DFT results

NH4VO2(SO4)·3H2O (P21, #4), p-type carriers by r²SCAN+SOC (remark: The holes are so heavy that they may hop rather than move in bands, which the calculation assumes) -> Seebeck coefficient at 300 K (doping 1e+18 per cm³) 797 μV/K, Seebeck coefficient at 300 K (doping 1e+19 per cm³) 599 μV/K, Seebeck coefficient at 300 K (doping 1e+20 per cm³) 400 μV/K, Seebeck coefficient at 300 K (doping 1e+21 per cm³) 196 μV/K